Simulation summary

Formula; System; Theory; Remark; Binding energy (positive if bound) relative to 2 free Cl atoms (charge +2 before and after) [eV]; Binding energy (positive if bound) relative to 2 free Cl atoms (Fermi level at the VBM of amorphous InGaZnO4) [eV]; Binding energy (positive if bound) relative to 2 free Cl atoms (Fermi level at mid-gap of amorphous InGaZnO4) [eV]; Binding energy (positive if bound) relative to 2 free Cl atoms (Fermi level at the CBM of amorphous InGaZnO4) [eV]
an O vacancy with added 2 Cl near the interface of amorphous SiO2 on amorphous InGaZnO4 (model 2); 1.2 Å into the amorphous InGaZnO4 from interface 1; DFT (r2SCAN); "one site in one model; the defect moves or rebonds away from this site; a nearby site is lower; a lower structure may be missing; includes a wider rearrangement of the stack; not checked against measurements"; 3.82; 3.82; 4.44; 5.95